Calculations on trigonal Ge2 Se1 Sn1 Te2 (P3m1) with HSE06@PBE yield a calculated smallest direct gap of 0.786 eV. With hybrid DFT (HSE06), we obtain for a (11-20) slab of rhombohedral Lu1 Na1 S2 (R-3m) (7.6 Å thick) a calculated smallest direct gap of 3.567 eV.